Crystal	Space group	System	Method	Remark	Result
Hf2Nb2Ge2C3	R-3m	-	r2SCAN	-	formation energy -0.66 eV per atom
Li6CdGe3Te2Se4S4	C2	-	r2SCAN	-	total magnetic moment per atom 0.00 μB per atom
Sc5Os4In	P4/m	(100) surface	r2SCAN	-	E_vac − EF 3.71 eV
CaSc7Ta2C6Cl6	C2/m	-	r2SCAN	-	volume 16.3 A^3/atom
Zn2As2O7	P21/c	neutral O vacancy, O-rich	r2SCAN	-	defect formation energy 2.14 eV
Zn3TeI4	I-4m2	-	r2SCAN+rVV10	-	modulus of rigidity 11 GPa; modulus of elasticity in tension 27 GPa
GeBi4Br2	R-3m	-	r2SCAN+D4	-	modulus of rigidity 16 GPa; modulus of elasticity in tension 40 GPa
TlRhO2(OH)2	Pc	-	HSE06	-	calculated direct gap Eg^dir 2.09 eV
Gd16NbSi7O40	P1	-	r2SCAN	-	calculated density 6.82 g/cm3; energy relative to competing phases 26 meV atom⁻¹; cohesive energy (E_coh) 6.92 eV per atom
Rb17CuC18O18N18	C2	-	r2SCAN	-	STH binding energy 1.75 eV; hole polaron level depth (ε_pol − E_VBM) 3.39 eV
BaLaY4O8	Pmn21	-	r2SCAN	-	calculated bandgap energy 0.00 eV
orthorhombic SiAs2	-	point defect H_{i}	the study of a defect (r2SCAN+rVV10, against HSE06's band edges)	-	energy of formation of the defect with the Fermi energy at the gap centre, in the growth limit that favours it 1.68 eV
Ni5Rh2Ga	P4/mmm	-	r2SCAN	-	modulus of rigidity 83 GPa; modulus of elasticity in tension 222 GPa
In8Bi	P-31m	(10-10)-oriented surface	r2SCAN+rVV10	perhaps lowered by a distortion	surface formation energy 0.45 J m⁻²
BiMgSbO6	P42nm	-	r2SCAN+rVV10	-	total magnetic moment per atom 0.00 μB per atom
Mn2FeRh3Sb2	P-4m2	-	r2SCAN	-	calculated density 9.97 g/cm3; energy relative to competing phases 96 meV atom⁻¹; cohesive energy (E_coh) 4.42 eV per atom; density of states at the Fermi energy 0.25 per eV per atom
PbMg3Ti4O12	R-3	-	r2SCAN	-	bulk modulus 56 GPa
Ag4GaTa3O12	P21/m	-	r2SCAN	-	highest magnetic moment on any atom 0.40 μ_B; saturation magnetization 0.10 T; magnitude of the spin polarization at the Fermi level 100 %; magnetic energy difference ΔE = E_other − EFM (lowest-energy other order) 5 meV per magnetic atom
Ge5SeS4	Cm	-	r2SCAN	-	formation energy -0.19 eV per atom
SrBi2O4	C2/m	-	r2SCAN+rVV10	-	volume 17.8 A^3/atom
TaW3N6	Pmn21	-	r2SCAN, from the Fermi surface	-	mean free-carrier plasma frequency ωpl 2.13 eV
Cs2NaInBi2	Ibam	-	r2SCAN+rVV10	-	volume 40.5 A^3/atom
B2 RuSi	-	-	r2SCANh	-	volume 12.2 A^3/atom
Hf5N6	P-3m1	-	r2SCAN	-	bulk modulus 240 GPa